Calculated properties

Formula & Symmetry & Case & Functional & Result \\
\hline
2H-WSe2 & - & V_Se–O_Se complex, 2H polytype, at the measured lattice, charge -1, Cs but nearly C3v symmetry, local vibrational mode: the 2nd highest of 3 & DFT-r2SCAN & fraction of the mode's kinetic energy localized on the defect's O atom 0.95; kinetic energy fraction of the mode localized on a W neighbor at 2.04 Å from the defect O 0.02; kinetic energy fraction of the mode localized on a W neighbor at 2.05 Å from the defect O 0.02; angle of the mode eigenvector to the crystallographic c axis at the defect's oxygen atom 86 ° \\
4H-SiC & P63mc & Cl on C's site next to P on C's site, 4H polytype, charge 0, Cs symmetry, local vibrational mode: the 2nd highest of 3, in a phonon gap & DFT-r2SCAN & fraction of the mode's kinetic energy localized on the defect's P atom 0.26; mode kinetic energy fraction on the larger contributor of 2 nearby C atoms 0.19; mode kinetic energy fraction on the smaller contributor of 2 nearby C atoms 0.14; kinetic energy fraction of the mode localized on a Si neighbor at 2.09 Å from the defect P 0.07; greater of the fractional contributions to the mode kinetic energy from the 2 Si neighbours 2.12 Å away from the P of the defect 0.07; squared amplitude of the normalised mass-weighted eigenvector on a Si atom 2.12 Å from the defect P, smaller of 2 such values 0.02 \\